formula & system & method & remark & shortest W-W distance within the cluster [Å] & shortest distance to a surface N atom [Å] & net Bader charge on the cluster [e] & net Hirshfeld spin moment on the cluster [μB] & adhesion energy against the free cluster frozen in this shape (positive if bound) [eV] \\
\hline
W_4 adsorbed on NH-for-N substituted TiN(111) (the next N layer fully replaced by NH) & lowest flat-lying form & r2SCAN+rVV10 & an idealized termination & 2.33 & 2.00 & 1.56 & 0.7 & 4.17 \\